Within r²SCAN, V2RuRh3 (P2/m) is found to have an elastic constant (C46) of 12.5 GPa.